[vdW-DF] monoclinic Co₃Ni₂O₈ (C2/m, No. 12) (remark: doubtful: it includes the strain energy of another functional's geometry): energy of formation = -1.07 eV per atom
[DFT-PBEsol] In4Cu4Bi3Sb (P-43m): energy of formation = 0.07 eV per atom
[hybrid DFT (HSE06)] orthorhombic K₂TlPO₄ (Imm2, No. 44): energy of formation = -2.01 eV per atom
[r2SCAN+D3(BJ)] tetragonal Ta₂Se (P4/nmm, No. 129): energy of formation = -0.53 eV per atom